Simulation summary

compound; space group; method; remark; energy of mixing ΔE_mix (reference states: CsCdBr3 and RbCdBr3, both in space group Pm-3m) [meV atom⁻¹]
CsRbCd2Br6; Fm-3m; AM05; doubtful: the cell and its end members may not have kept one structure; 0.200